Computed values

Formula & Symmetry & Theory & Remark & Result & lab value \\
\hline
titanium orthosilicate (TiSiO$_{4}$) & F-43m, cubic & rigid-ion Morse (force field) & - & VRH shear modulus G 34.39 GPa; Hill Young's modulus E$_{H}$ 93.33 GPa; elastic constant C$_{11}$ 132.7 GPa; elastic constant C$_{12}$ 96.49 GPa; elastic constant C$_{44}$ 52.79 GPa; isotropic Poisson ratio (VRH) 0.357 & - \\
HgZnSe$_{2}$ & Pmc2$_{1}$, orthorhombic & LDA & - & VRH shear modulus G 20.41 GPa; Hill Young's modulus E$_{H}$ 55.25 GPa; isotropic Poisson ratio (VRH) 0.353; polycrystalline P-wave velocity 3.555 km s⁻¹; polycrystalline transverse sound velocity 1.694 km s⁻¹; Debye temperature from elastic constants 194.7 K & - \\
lithium rubidium molybdate (RbLiMoO$_{4}$) & I-4, tetragonal & AM05 & - & VRH shear modulus G 10.73 GPa; Hill Young's modulus E$_{H}$ 27.40 GPa; elastic constant C$_{11}$ 46.45 GPa; elastic constant C$_{12}$ 11.39 GPa; elastic constant C$_{13}$ 13.40 GPa & - \\
NbRhPb & F-43m, cubic & PET-OMAD-S (machine-learned potential) & - & VRH shear modulus G 44.65 GPa; Hill Young's modulus E$_{H}$ 121.3 GPa; elastic constant C$_{11}$ 205.9 GPa; elastic constant C$_{12}$ 112.1 GPa; elastic constant C$_{44}$ 43.19 GPa; isotropic Poisson ratio (VRH) 0.359 & - \\
AgGa2SbSe2 & I-4m2 & PET-MAD-S 1.6 (machine-learned potential) & - & VRH shear modulus G 19.37 GPa; Hill Young's modulus E$_{H}$ 51.50 GPa; elastic constant C$_{11}$ 82.78 GPa; elastic constant C$_{12}$ 24.76 GPa; elastic constant C$_{13}$ 41.88 GPa; elastic constant C$_{33}$ 70.02 GPa & - \\
strontium sulphate (SrSO$_{4}$) & I4$_{1}$/amd, tetragonal & r2SCAN & - & VRH shear modulus G 20.31 GPa; Hill Young's modulus E$_{H}$ 55.71 GPa; elastic constant C$_{11}$ 137.9 GPa; elastic constant C$_{12}$ 9.32 GPa; elastic constant C$_{13}$ 44.97 GPa & SrSO4 (celestite, Pnma): shear modulus = 21.4 GPa (isotropic polycrystalline average) \\
Y$_{6}$Zn$_{4}$GaSn & C2/m, monoclinic & PET-OMAD-S (machine-learned potential) & - & VRH shear modulus G 31.58 GPa; Hill Young's modulus E$_{H}$ 81.07 GPa; isotropic Poisson ratio (VRH) 0.283; polycrystalline P-wave velocity 4.153 km s⁻¹; polycrystalline transverse sound velocity 2.283 km s⁻¹; Debye temperature from elastic constants 268.5 K & - \\
Pb$_{6}$CdSTe$_{6}$ & R3m, rhombohedral & GFN1-xTB (tight binding) & - & VRH shear modulus G 26.81 GPa; Hill Young's modulus E$_{H}$ 71.12 GPa; elastic constant C$_{11}$ 116.6 GPa; elastic constant C$_{12}$ 41.52 GPa; elastic constant C$_{13}$ 58.36 GPa; elastic constant C$_{33}$ 73.70 GPa & - \\
ScAu$_{5}$Si & P4/mmm, tetragonal & MACE-MPA-0 (machine-learned potential) & - & VRH shear modulus G 22.66 GPa; Hill Young's modulus E$_{H}$ 63.60 GPa; elastic constant C$_{11}$ 138.0 GPa; elastic constant C$_{12}$ 94.73 GPa; elastic constant C$_{13}$ 92.22 GPa; elastic constant C$_{33}$ 158.2 GPa & - \\
AgLa2C3O9F & P-6m2 & SevenNet-l3i5 (machine-learned potential) & - & VRH shear modulus G 26.84 GPa; Hill Young's modulus E$_{H}$ 73.38 GPa; elastic constant C$_{11}$ 153.3 GPa; elastic constant C$_{12}$ 85.22 GPa; elastic constant C$_{13}$ 55.91 GPa; elastic constant C$_{33}$ 133.8 GPa & - \\
LaY3TeSe3At4 & Cm & rVV10 & doubtful: it relaxed to a cell whose proportions differ from the given one's by over 8% & VRH shear modulus G 6.26 GPa; Hill Young's modulus E$_{H}$ 17.36 GPa; highest Gamma-point phonon wavenumber of the calculated cell 193.6 cm-1; enthalpy of mixing ΔH$_{mix}$ from the Cm end members La$_{4}$TeSe$_{3}$At$_{4}$ and Y$_{4}$TeSe$_{3}$At$_{4}$ 2.517 meV/atom; isotropic Poisson ratio (VRH) 0.386 & - \\
HfZrCN & P-6m2, hexagonal & PET-MAD-S 1.6 (machine-learned potential) & - & VRH shear modulus G 138.2 GPa; Hill Young's modulus E$_{H}$ 342.2 GPa; elastic constant C$_{11}$ 428.9 GPa; elastic constant C$_{12}$ 113.7 GPa; elastic constant C$_{13}$ 100.5 GPa; elastic constant C$_{33}$ 477.4 GPa & - \\